With r2SCAN meta-GGA, we obtain for TiMnCo (#74) a largest atomic moment of 2.98 μB, a magnetisation of 0.87 T, a size of the spin polarisation at Fermi level of 7 % and a lead of parallel spins over the best other order of 115 meV per magnetic atom.

Calculations on trimanganese silicide (Mn<sub>3</sub>Si) (#139) with r2SCANh yield a largest atomic moment of 4.02 μB and a magnetisation of 0.63 T. In experiments on Mn3Si (D0_3, Fm-3m), the ordered moment is 1.72 μB (for Mn, 4.2 K, C site).

With r2SCAN+U, we obtain for K<sub>2</sub>CuV<sub>2</sub>O<sub>8</sub> (#18) (remark: the magnetic order is undecided) a largest atomic moment of 0.91 μB, a magnetisation of 0.06 T and a lead of parallel spins over the best other order of -1 meV per magnetic atom.

With r2SCAN meta-GGA, we obtain for CeRhPd<sub>6</sub> (#123) (remark: the magnetic order is undecided) a largest atomic moment of 0.35 μB, a magnetisation of 0.09 T, a size of the spin polarisation at Fermi level of 39 % and a lead of parallel spins over the best other order of 0.0 meV per magnetic atom.

Calculations on CsV<sub>6</sub>Sb<sub>6</sub> (#12) with r2SCAN+rVV10 yield a largest atomic moment of 1.14 μB, a magnetisation of 0.00 T, a size of the spin polarisation at Fermi level of 0.00 % and a lead of parallel spins over the best other order of -7 meV per magnetic atom.

Calculations on Gd<sub>2</sub>CrO<sub>6</sub> (#15) with r2SCAN meta-GGA (remark: the magnetic order is undecided) yield a largest atomic moment of 6.84 μB, a magnetisation of 0.00 T and a lead of parallel spins over the best other order of -2 meV per magnetic atom.

Calculations on AgNi<sub>4</sub>O<sub>8</sub> (#87) with r2SCAN meta-GGA yield a largest atomic moment of 0.32 μB, a magnetisation of 0.09 T, a size of the spin polarisation at Fermi level of 100 % and a lead of parallel spins over the best other order of 10 meV per magnetic atom.

Calculations on Ni2AlTaO6 (R3) with r2SCAN+U yield a largest atomic moment of 1.71 μB, a magnetisation of 0.00 T and a lead of parallel spins over the best other order of -3 meV per magnetic atom.

With r2SCAN meta-GGA, we obtain for Ni3In2Si3O12 (Pnma) a largest atomic moment of 1.68 μB, a magnetisation of 0.00 T and a lead of parallel spins over the best other order of -3 meV per magnetic atom.

Calculations on MoFe<sub>3</sub>B<sub>4</sub> (#6) with r2SCAN meta-GGA yield a largest atomic moment of 2.53 μB, a magnetisation of 1.15 T, a size of the spin polarisation at Fermi level of 31 % and a lead of parallel spins over the best other order of 10 meV per magnetic atom.

With r2SCAN+U, we obtain for Y7Cu16TcO32 (C2) (remark: the magnetic order is undecided) a largest atomic moment of 0.64 μB, a magnetisation of 0.00 T and a lead of parallel spins over the best other order of -14 meV per magnetic atom.

Calculations on Ag<sub>3</sub>V<sub>4</sub>O<sub>12</sub> (#12) with r2SCAN meta-GGA (remark: the magnetic order is undecided) yield a largest atomic moment of 0.38 μB, a magnetisation of 0.00 T and a lead of parallel spins over the best other order of -0.4 meV per magnetic atom.

Calculations on olivine magnesium manganese silicate with r2SCAN+U yield a largest atomic moment of 4.24 μB, a magnetisation of 0.00 T and a lead of parallel spins over the best other order of -14 meV per magnetic atom.

With r2SCAN meta-GGA, we obtain for ZrMnAl (#74) a largest atomic moment of 3.42 μB, a magnetisation of 0.53 T, a size of the spin polarisation at Fermi level of 25 % and a lead of parallel spins over the best other order of 8 meV per magnetic atom.

With r2SCAN meta-GGA, we obtain for Ni3In (P63/mmc) a largest atomic moment of 0.43 μB, a magnetisation of 0.00 T, a size of the spin polarisation at Fermi level of 0.00 % and a lead of parallel spins over the best other order of -5 meV per magnetic atom.

With r2SCAN meta-GGA, we obtain for Fe13Cu2Si4 (Cmcm) a largest atomic moment of 2.85 μB, a magnetisation of 1.65 T, a size of the spin polarisation at Fermi level of 33 % and a lead of parallel spins over the best other order of 28 meV per magnetic atom.

With r2SCAN meta-GGA, we obtain for γ′-TaCo<sub>3</sub> a largest atomic moment of 0.84 μB, a magnetisation of 0.45 T, a size of the spin polarisation at Fermi level of 92 % and a lead of parallel spins over the best other order of 25 meV per magnetic atom.

Calculations on CrCo<sub>31</sub>Si<sub>15</sub>B (#6) with r2SCAN meta-GGA (remark: the magnetic order is undecided) yield a largest atomic moment of 2.14 μB, a magnetisation of 0.63 T, a size of the spin polarisation at Fermi level of 19 % and a lead of parallel spins over the best other order of 1.6 meV per magnetic atom.

With r2SCAN meta-GGA, we obtain for Pa<sub>2</sub>O<sub>4</sub>F (#166) a largest atomic moment of 0.38 μB, a magnetisation of 0.00 T, a size of the spin polarisation at Fermi level of 0.00 % and a lead of parallel spins over the best other order of -16 meV per magnetic atom.

Calculations on Lu<sub>2</sub>Ni<sub>2</sub>O<sub>7</sub> (#12) with r2SCAN+U yield a largest atomic moment of 1.70 μB, a magnetisation of 0.00 T and a lead of parallel spins over the best other order of -15 meV per magnetic atom.

With r2SCAN meta-GGA, we obtain for Co3Sn4 (C2/m) a largest atomic moment of 1.56 μB, a magnetisation of 0.00 T, a size of the spin polarisation at Fermi level of 0.00 % and a lead of parallel spins over the best other order of -16 meV per magnetic atom.

With r2SCAN+U, we obtain for Ni<sub>7</sub>Ga<sub>2</sub>O<sub>10</sub> (#1) a largest atomic moment of 1.68 μB, a magnetisation of 0.00 T and a lead of parallel spins over the best other order of -71 meV per magnetic atom.

With r2SCAN+U+rVV10, we obtain for CuTc<sub>2</sub>O<sub>8</sub> (#2) a largest atomic moment of 0.74 μB, a magnetisation of 0.00 T and a lead of parallel spins over the best other order of -3 meV per magnetic atom.

Calculations on Ti<sub>4</sub>Ge<sub>7</sub>TcF<sub>32</sub> (#6) with r2SCAN+U+rVV10 (remark: the magnetic order is undecided) yield a largest atomic moment of 3.38 μB, a magnetisation of 0.09 T and a lead of parallel spins over the best other order of 0.0 meV per magnetic atom.

With r2SCAN meta-GGA, we obtain for TiVInC (#186) (remark: the magnetic order is undecided) a largest atomic moment of 0.44 μB, a magnetisation of 0.00 T, a size of the spin polarisation at Fermi level of 0.00 % and a lead of parallel spins over the best other order of -2 meV per magnetic atom.

Calculations on Mo<sub>3</sub>NTe<sub>3</sub> (#148) with r2SCAN meta-GGA (remark: the magnetic order is undecided) yield a largest atomic moment of 0.13 μB, a magnetisation of 0.06 T, a size of the spin polarisation at Fermi level of 26 % and a lead of parallel spins over the best other order of 3 meV per magnetic atom.

With r2SCAN+rVV10, we obtain for CrMo<sub>7</sub>S<sub>14</sub> (#146) a largest atomic moment of 3.49 μB, a magnetisation of 0.00 T, a size of the spin polarisation at Fermi level of 0.00 % and a lead of parallel spins over the best other order of -16 meV per magnetic atom.

With r2SCAN meta-GGA, we obtain for Li<sub>7</sub>Ru<sub>6</sub>O<sub>18</sub> (#12) a largest atomic moment of 1.44 μB, a magnetisation of 0.00 T and a lead of parallel spins over the best other order of -109 meV per magnetic atom.

Calculations on Ni<sub>10</sub>Pd<sub>6</sub>B (#229) with r2SCAN meta-GGA yield a largest atomic moment of 1.02 μB, a magnetisation of 0.44 T and a size of the spin polarisation at Fermi level of 73 %.

With r2SCAN meta-GGA, we obtain for Y<sub>3</sub>Zr<sub>3</sub>CoSn<sub>2</sub> (#189) a largest atomic moment of 1.11 μB, a magnetisation of 0.20 T and a size of the spin polarisation at Fermi level of 25 %.

Calculations on Ti<sub>9</sub>Ni<sub>7</sub>Ge<sub>8</sub> (#6) with r2SCAN meta-GGA (remark: the magnetic order is undecided) yield a largest atomic moment of 0.19 μB, a magnetisation of 0.00 T, a size of the spin polarisation at Fermi level of 0.00 % and a lead of parallel spins over the best other order of -2 meV per magnetic atom.

Calculations on CrSn6Ge6Te13 (P1) with DFT (PBEsol) yield a largest atomic moment of 3.49 μB, a magnetisation of 0.06 T, a size of the spin polarisation at Fermi level of 100 % and a lead of parallel spins over the best other order of 21 meV per magnetic atom.